Calculated properties

CH₃OH(ads) → CH₃(ads) + OH(ads) on ethylbenzene-precovered Ru(0001) (1.3 PhEt per nm²), 1.59 nm² cell, PhEt: ethylbenzene; RPBE//rev-vdW-DF2 (remark: only an estimate, as no saddle converged); activation barrier from the adsorbed reactant 1.32 eV; reverse activation barrier from the separately adsorbed products 1.79 eV; energy of the transition state relative to the gas-phase reactant 1.35 eV
corundum (alumina), Ge–C complex (Ge_Al–C_Al), charge -1, spin 1/2, about C3 symmetry, nucleus: O with 4 Al at 1.84 to 1.98 Å, 4.13 Å from the atom with the most spin, mean of 3 alike; r2SCAN on HSE06 geometries (remark: this charge is never the stable one; in a test radical the isotropic part was over 25% off the all-electron value); isotropic ¹⁷O hyperfine coupling a -4.61 MHz; axial ¹⁷O hyperfine coupling b (A∥ = a + 2b) -0.72 MHz